crystal  system  theory  remark  result
polar Pca2₁ ZrO2 containing Zn on 9.38% of cation sites together with compensating O-site vacancies on 4.69% of O sites  zero stress, single Zr29Zn3O61 SQS, homogeneous polarization switching via Pbcm, O ions crossing the cation planes  r2SCAN+rVV10  -  VTS per cation 33.40 Å3; theoretical bandgap energy (at the transition state) 3.49 eV
pseudomorphic tantalum on a bare TiN (100) surface  3 ML coverage  r2SCAN+rVV10  -  work function (WF) 4.59 eV; shortest distance between the first layer and substrate N atoms 2.09 Å; layer-resolved Hirshfeld spin moment per atom of the top layer, absolute value 0.00 μB; surface d-band center vs. EF, top layer 0.86 eV
clean monoclinic HfO2(-111) surface  reaction Hf* + WCl6(g) → [1 W in Hf's place, with 2 Cl adsorbed]* + HfCl4(g) at a top Hf atom (originally bonded to 6 O), 1.31 nm² slab cell  ωB97M-V//r2SCAN+rVV10  not checked against measurements  reaction energy ΔE of the surface conversion -2.58 eV
SnF4 (001)  reaction Sn(hfac)4* → Sn vacancy + Sn(hfac)4(g) at a top Sn atom (originally bonded to 6 F), 1.65 nm² slab cell  rev-vdW-DF2//r2SCAN+rVV10  not checked against measurements; a state may be metastable  desorption energy of the volatile etch product 0.92 eV
gaseous NI2  name: nitrogen diiodide  binary-encounter-Bethe (BEB) theory on Hartree-Fock orbitals with an ωB97M-V threshold  not checked against measurements; its ionization threshold is unsure  total electron-impact ionization cross section at the peak 12.0 Å²; energy of the electron-impact ionisation cross-section maximum 58 eV
amorphous SiO2 with a surface Si-CH3 density of 4.1 nm⁻²  C atom (in a molecule with no bond to the surface; bonded to 3 H and C) of intact adsorbed BuPO3H2, adsorbate coverage of 0.69 per nm²  PBEsol ΔSCF on r2SCAN+rVV10 geometries  not checked against measurements; one small patch, and a learned potential made the glass  core-level C 1s binding-energy shift (relative to C bonded to 3 H and C in gaseous BuPO3H2) -1.08 eV
removal of one neutral hydrogen atom from SnH3(SiH3)⁺ in vacuum to leave SnH2(SiH3)⁺  -  ωB97M-V//ωB97X-D3(BJ)  not checked against measurements  ΔE of dissociation at 0 K 1.15 eV
near-interface Si dangling bond (back bonds: 2 Si, 1 O) in Al2O3 on Si(001)  0.6 Å into the Si from interface 2, the lower (001) face of Si against Al2O3, total charge +1, reaction: Si-H + H on an anion → bare Si + H2  r2SCAN meta-GGA  one path at one site in one model; the same calculation in HSE06 missed its lab check  barrier height for the reverse reaction 0.37 eV
hydroxylated anatase TiO2(001) carrying 4.7 singly coordinated OH per nm²  etch step HBr(g) → Br (on 1 Ti) + H (on 1 O) (HBr splitting its H-Br bond, starting over Ti and O), 1.28 nm² slab cell  ωB97M-V//r2SCAN+rVV10  not checked against measurements  activation energy from the adsorbed state 0.32 eV; ΔETS (relative to the separated reactants) 0.04 eV; energy barrier for the back reaction 0.54 eV; highest overall barrier between any state and a later state on the energy profile 0.32 eV
one Sb atom on suspended graphene with a hexa-vacancy comprising one hexagonal ring  -  RPBE on r2SCAN+rVV10 geometries  not checked against measurements; the saddle is unconfirmed; leaving the opening costs more  out-of-plane migration barrier through the layer from the landing site 0.14 eV
CH3O adlayer on the Rh(111) surface  slab cell with a surface area of 1.01 nm²  rev-vdW-DF2  -  surface work function at 7.9 adsorbates/nm² 3.99 eV; Bader net charge per adsorbed species (mean) at 7.9/nm² -0.43 e; surface work function at 8.9 adsorbates/nm² 4.00 eV; Bader net charge per adsorbed species (mean) at 8.9/nm² -0.43 e; surface work function at 9.9 adsorbates/nm² 3.79 eV; Bader net charge per adsorbed species (mean) at 9.9/nm² -0.44 e
amorphous 3:1:1 indium-gallium-zinc oxide  O atom (neighbours In at 2.10 Å (which has 5 O), In at 2.12 Å (6 O), In at 2.12 Å (5 O); 2.23 Å from the defect) at an O vacancy (charge +2; the missing O was bonded to 3 In; nearest metals In at 2.2 Å, In at 2.2 Å, In at 2.7 Å, In at 3.4 Å and In at 3.6 Å), spectral broadening 1 eV, measured ZnO peak used as the energy calibration standard  LAK with a full core hole on r2SCAN geometries  such values missed their lab check; a learned potential made the glass; includes a lasting rearrangement of the glass  E_onset (O K-edge, σ = 0.25 Mb) 531.36 eV; intensity-weighted mean energy of the O K-edge absorption (528–548 eV) 538.01 eV; energy position of peak 1 of 2 in the O K-edge X-ray absorption near-edge structure 532.7 eV; E_peak (O K-edge XAS, 2nd of 2 peaks) 539.7 eV